{"formula": "Pd3Pt5(110) slab", "sg": "P4/mmm, no. 123", "case": "7.8 Å thick film", "xc": "EAM (force field)", "surface energy [J m⁻²]": 2.07}